Calculated properties

CdCl₂ (space group R3̄m, #166) / r2SCAN+rVV10 / mean on site force constant (Cd) 92 N/m / mean on site force constant (Cl) 69 N/m
Nb3Sb (space group Pm-3n) / r²SCAN / mean on site force constant (Nb) 180 N/m / mean on site force constant (Sb) 185 N/m
CaGeSeO6 (space group P312) / r²SCAN / mean on site force constant (Ca) 116 N/m / mean on site force constant (Ge) 471 N/m / mean on site force constant (Se) 705 N/m / mean on site force constant (O) 271 N/m
Sr2Al2GeO7 (space group P21) / r²SCAN / mean on site force constant (Sr) 115 N/m / mean on site force constant (Al) 457 N/m / mean on site force constant (Ge) 613 N/m / mean on site force constant (O) 259 N/m
La₂O₆W (space group Pmn2₁, #31) / r²SCAN / mean on site force constant (La) 188 N/m / mean on site force constant (W) 666 N/m / mean on site force constant (O) 199 N/m
FeO₆ScTe (space group P4₂nm, #102) / r2SCAN+U / mean on site force constant (Fe) 222 N/m / mean on site force constant (Sc) 253 N/m / mean on site force constant (Te) 697 N/m / mean on site force constant (O) 230 N/m
ordered CoGa₀.₇₅Al₀.₂₅ (space group P4/mmm, #123) / r²SCAN / mean on site force constant (Co) 159 N/m / mean on site force constant (Ga) 169 N/m / mean on site force constant (Al) 172 N/m
CdZnSe2 (space group Pmn21) / r2SCAN+rVV10 / mean on site force constant (Cd) 96 N/m / mean on site force constant (Zn) 92 N/m / mean on site force constant (Se) 129 N/m